DFT results

formula  space group  functional  result
Cu2RbF6  I41/amd  r²SCAN  spin polarisation of the current along its most favourable direction 97 %; maximum altermagnetic spin splitting 0.55 eV; average altermagnetic spin splitting 0.178 eV; energy by which the lowest altermagnetic ordering is favored over its best non-AM competitor 9.2 meV per magnetic atom
marcasite-type manganese diantimonide  -  r2SCAN+rVV10  spin polarisation of the current along its most favourable direction 0.0 %; maximum altermagnetic spin splitting 0.00 eV; average altermagnetic spin splitting 0.000 eV; energy by which the lowest altermagnetic ordering is favored over its best non-AM competitor -188.1 meV per magnetic atom
Cs2CrCl4F2  C2/m  r2SCAN+U+rVV10  spin polarisation of the current along its most favourable direction 0.0 %; maximum altermagnetic spin splitting 0.00 eV; average altermagnetic spin splitting 0.000 eV
PdCuO2  I41/amd  r²SCAN  spin polarisation of the current along its most favourable direction 38 %; maximum altermagnetic spin splitting 0.54 eV; average altermagnetic spin splitting 0.096 eV; energy by which the lowest altermagnetic ordering is favored over its best non-AM competitor 20.7 meV per magnetic atom
W2Cl7  C2  r2SCAN+U+rVV10  spin polarisation of the current along its most favourable direction 0.0 %; maximum altermagnetic spin splitting 0.00 eV; average altermagnetic spin splitting 0.000 eV; energy by which the lowest altermagnetic ordering is favored over its best non-AM competitor -5.2 meV per magnetic atom
Mn2BeCs2Te4  Ibam  r2SCAN+rVV10  spin polarisation of the current along its most favourable direction 0.0 %; maximum altermagnetic spin splitting 0.00 eV; average altermagnetic spin splitting 0.000 eV; energy by which the lowest altermagnetic ordering is favored over its best non-AM competitor -152.5 meV per magnetic atom
Mg3CuO4  C2/m  r²SCAN  spin polarisation of the current along its most favourable direction 0.0 %; maximum altermagnetic spin splitting 0.00 eV; average altermagnetic spin splitting 0.000 eV
MoCrSr2O6  C2/m  r2SCAN+U  spin polarisation of the current along its most favourable direction 0.0 %; maximum altermagnetic spin splitting 0.00 eV; average altermagnetic spin splitting 0.000 eV
KMn2CN3  P4/mmm  r²SCAN  spin polarisation of the current along its most favourable direction 0.0 %; maximum altermagnetic spin splitting 0.00 eV; average altermagnetic spin splitting 0.000 eV; energy by which the lowest altermagnetic ordering is favored over its best non-AM competitor -28.4 meV per magnetic atom
FeMnLu2O6  P21/c  r2SCAN+U  spin polarisation of the current along its most favourable direction 0.0 %; maximum altermagnetic spin splitting 0.00 eV; average altermagnetic spin splitting 0.000 eV; energy by which the lowest altermagnetic ordering is favored over its best non-AM competitor 0.0 meV per magnetic atom
WNa2Cl6  P21/c  r2SCAN+U  spin polarisation of the current along its most favourable direction 0.0 %; maximum altermagnetic spin splitting 0.00 eV; average altermagnetic spin splitting 0.000 eV; energy by which the lowest altermagnetic ordering is favored over its best non-AM competitor -1.0 meV per magnetic atom
TcO(SO4)  C2/c  r²SCAN  spin polarisation of the current along its most favourable direction 0.0 %; maximum altermagnetic spin splitting 0.00 eV; average altermagnetic spin splitting 0.000 eV; energy by which the lowest altermagnetic ordering is favored over its best non-AM competitor -11.1 meV per magnetic atom
barium nickel fluoride (BaNiF4)  Cmc21  r2SCAN+U  spin polarisation of the current along its most favourable direction 0.0 %; maximum altermagnetic spin splitting 0.00 eV; average altermagnetic spin splitting 0.000 eV; energy by which the lowest altermagnetic ordering is favored over its best non-AM competitor -18.6 meV per magnetic atom
RuCs2Cl4F2  I4/mmm  r2SCAN+rVV10  spin polarisation of the current along its most favourable direction 0.0 %; maximum altermagnetic spin splitting 0.00 eV; average altermagnetic spin splitting 0.000 eV
VCrCs2Cl6  P42/mcm  r2SCAN+U  spin polarisation of the current along its most favourable direction 0.0 %; maximum altermagnetic spin splitting 0.00 eV; average altermagnetic spin splitting 0.000 eV; energy by which the lowest altermagnetic ordering is favored over its best non-AM competitor -5.3 meV per magnetic atom
KMnF4  C2/c  r²SCAN  spin polarisation of the current along its most favourable direction 0.0 %; maximum altermagnetic spin splitting 0.00 eV; average altermagnetic spin splitting 0.000 eV; energy by which the lowest altermagnetic ordering is favored over its best non-AM competitor -22.5 meV per magnetic atom
CoTeO4  P21/c  r2SCAN+U  spin polarisation of the current along its most favourable direction 0.0 %; maximum altermagnetic spin splitting 0.00 eV; average altermagnetic spin splitting 0.000 eV; energy by which the lowest altermagnetic ordering is favored over its best non-AM competitor -4.7 meV per magnetic atom
NiBO3  Cmcm  r2SCAN+U  spin polarisation of the current along its most favourable direction 0.0 %; maximum altermagnetic spin splitting 0.00 eV; average altermagnetic spin splitting 0.000 eV; energy by which the lowest altermagnetic ordering is favored over its best non-AM competitor -308.3 meV per magnetic atom
CrMoBr6  P42/m  r2SCAN+rVV10  spin polarisation of the current along its most favourable direction 0.0 %; maximum altermagnetic spin splitting 0.00 eV; average altermagnetic spin splitting 0.000 eV; energy by which the lowest altermagnetic ordering is favored over its best non-AM competitor -0.1 meV per magnetic atom
rubidium ferrate (Rb2FeO4)  Pnma  r2SCAN+U  spin polarisation of the current along its most favourable direction 0.0 %; maximum altermagnetic spin splitting 0.00 eV; average altermagnetic spin splitting 0.000 eV; energy by which the lowest altermagnetic ordering is favored over its best non-AM competitor -0.7 meV per magnetic atom
ReVBr6  R3  r2SCAN+U+rVV10  spin polarisation of the current along its most favourable direction 0.0 %; maximum altermagnetic spin splitting 0.00 eV; average altermagnetic spin splitting 0.000 eV
Co2FeSb3O12  P21/c  r2SCAN+U  spin polarisation of the current along its most favourable direction 0.0 %; maximum altermagnetic spin splitting 0.00 eV; average altermagnetic spin splitting 0.000 eV; energy by which the lowest altermagnetic ordering is favored over its best non-AM competitor -1.3 meV per magnetic atom
NaGe2VO6  C2/c  r2SCAN+U  spin polarisation of the current along its most favourable direction 0.0 %; maximum altermagnetic spin splitting 0.00 eV; average altermagnetic spin splitting 0.000 eV
MnCrO4H2  Cc  r2SCAN+U  spin polarisation of the current along its most favourable direction 0.0 %; maximum altermagnetic spin splitting 0.00 eV; average altermagnetic spin splitting 0.000 eV; energy by which the lowest altermagnetic ordering is favored over its best non-AM competitor -20.9 meV per magnetic atom